First-principles data

| Crystal | Symmetry | Case | Method | Result |
|---|---|---|---|---|
| Si (silicon) | Fd-3m | in biaxial tension in (100), equal strains in the plane, free along its normal | r²SCAN | through-thickness strain at 12% equibiaxial strain -10.3 %; through-thickness strain at 14% equibiaxial strain -12.6 %; through-thickness strain at 16% equibiaxial strain -15.7 %; through-thickness strain at 18% equibiaxial strain -19.6 %; through-thickness strain at 18.5% equibiaxial strain -20.9 %; through-thickness strain at 19% equibiaxial strain -22.1 % |
| aqueous-phase C2H4N4 | - | singlet, protonated at ring N; ligand, in any protonation state: 3-amino-1,2,4-triazole | ωB97M-V/SMD//B3LYP-D4 with no outer waters | most negative IAO atomic charge among the donor atoms -0.55 e; partial charge on the most positive H atom from intrinsic atomic orbital analysis 0.373 e |